Pd4Si (P4/nmm) (+2.4% shear strain between [100] and [001]) was studied in MS1, where its electronic DOS in a window of about ±0.2 eV centered on the Fermi energy equals 0.390 states/eV per atom. Within DFT-PBEsol, Rb2MnBr4 (Fmmm) is found to have a hole effective mass (harmonic mean over directions) of 1.361 mₑ and a largest on-site spin moment of 4.178 μ_B. CrHfCN (R3m) was studied in PET-OMat-S (machine-learned potential) (remark: not the ground state), where its bulk elastic modulus equals 222 GPa. La2S2HF (Ama2) was studied in AM05 (remark: doubtful: it includes the strain energy of another functional's geometry), where its formation energy equals -2.39 eV/atom. Sc2PdAl4Ge2 (I4/mmm) was studied in PET-OMat-S (machine-learned potential), where its mean atomic volume equals 18.2 Å^3/atom. ScGa2Al2 (I4/mmm) (lattice fixed to that of YbGa2Al2) was studied in DFT-PBEsol, where its electronic DOS in a window of about ±0.2 eV centered on the Fermi energy equals 0.558 states/eV per atom, its elastic constant C11 equals 51.10 GPa, its elastic constant C12 equals 74.67 GPa, its elastic constant C13 equals 45.00 GPa, its elastic constant C33 equals 128.1 GPa and its elastic constant C44 equals -6.08 GPa. Au3In2 (R-3m) was studied in rSCAN (remark: doubtful: it includes the strain energy of another functional's geometry), where its energy per atom referenced to the P-3m1 structure equals 67.57 meV/atom. IrAlO4 (Pmmm) (Pmmm ordering, 50% unlike pairs) was studied in DFT (r2SCAN), where its mean atomic volume equals 9.8 Å^3/atom. Within SCAN+rVV10, Sn4AtI7 (Cm) (remark: doubtful: it includes the strain energy of another functional's geometry) is found to have a formation energy of -0.70 eV/atom. Within PET-OMat-S (machine-learned potential), Na6CdSn2 (C2/m) is found to have a mean atomic volume of 30.2 Å^3/atom. Within r²SCAN+D3(BJ), BiSe2 (C2/m) (uniaxially strained by -3.6% along [010]) is found to have a hole effective mass (harmonic mean over directions) of 0.251 mₑ, an E(ε) − E(0) of 7.167 meV/atom and a uniaxial stress (tension positive) of -2.307 GPa. PbIn2SnO6 (R-3) was studied in hybrid DFT (HSE06), where its me* equals 0.30 mₑ. SnTaO3 (C2) was studied in r²SCAN+rVV10 (remark: doubtful: the gap is so narrow that the bands may be crossed or inverted), where its calculated smallest valence-to-conduction band gap at the same k-point equals 0.153 eV. Within r²SCAN-L, InGa2Al4N7 (R3m) is found to have a calculated energy gap of 1.51 eV. Mg2ZrTiIr2Zn2 (P-4m2) was studied in SOGGA, where its calculated energy gap equals 0.00 eV. Within DFT (r2SCAN), 21R-SiC (R3m) (+2.25% shear strain between [1-100] and [0001]) is found to have a mean nearest-neighbour distance of 1.878 Å, a shortest C–neighbor distance in the first coordination shell of 1.876 Å and a maximum distance from C to its first-shell neighbors of 1.895 Å. CAsF5N2OSe2 (P21/c) was studied in r²SCAN+rVV10 (remark: doubtful), where its hole effective mass (harmonic mean over directions) equals 4.965 mₑ. Hf2V3Co (R-3m) was studied in DFT-PBEsol, where its formation energy equals -0.20 eV/atom. Within DFT-PBEsol, AuCoS2 (P2/c) is found to have a formation energy of -0.37 eV/atom. BaSrTl2I6 (R3) was studied in PET-MAD-S 1.6+D3(BJ) (machine-learned potential), where its lowest optical phonon frequency at Γ (imaginary shown as negative) equals 18.28 cm⁻¹. MnFe4Al3 (P4/mmm) was studied in DFT-PBEsol (remark: doubtful; without LO-TO splitting), where its highest-frequency Γ mode without LO–TO splitting equals 452 cm⁻¹. C16H10ZnN4O2 (P-1) was studied in DFT (LDA), where its calculated smallest valence-to-conduction band gap at the same k-point equals 2.430 eV. KO4Cl (P42/nmc) was studied in DFT-PBEsol, where its density equals 2.395 g/cm3, its mean nearest-neighbour distance equals 1.701 Å, its cell parameter a equals 5.235 Å, its c lattice constant equals 7.008 Å and its average distance from the K site to its 12 nearest neighbors equals 3.038 Å. When KO4Cl (rhombic, Pnma) is measured, the density is 2.52 g/cm³ (283 K). HfCr4In3 (P4/mmm) was studied in PET-OMat-S (machine-learned potential), where its mean atomic volume equals 17.7 Å^3/atom. Sr2CuMn3P4 (P-4m2) was studied in SOGGA11 (remark: doubtful: it includes the strain energy of another functional's geometry), where its formation energy equals -0.67 eV/atom. Within DFT-PBEsol, FeNi7 (P-6m2) is found to have a mean atomic volume of 10.5 Å^3/atom. Within DFT-PBEsol, Sr2MnO3 (C2/c) (remark: not the ground state) is found to have a total magnetic moment per atom of 0.83 μ_B/atom. CaYPd4Si2P2 (P4mm) (uniaxially strained by +1% along [110]) was studied in PET-OMat-S (machine-learned potential), where its mean atomic volume equals 17.1 Å^3/atom. BeSnPAs (I212121) was studied in DFT (r2SCAN), where its calculated smallest valence-to-conduction band gap at the same k-point equals 1.080 eV. Within hybrid DFT (HSE06), ThRhAs (F-43m) is found to have a formation energy of -1.36 eV/atom. Within DFT (LDA), D03 Fe3Al (uniaxially strained by +0.75% along [110]) is found to have an atomic orbital magnetic moment (most magnetic element) of 0.039 μ_B, an E(ε) − E(0) of 0.471 meV/atom and a uniaxial stress (tension positive) of 1.938 GPa. PbAg2AlSe4 (I222) was studied in r²SCAN-L, where its electronic DOS in a window of about ±0.2 eV centered on the Fermi energy equals 0.326 states/eV per atom.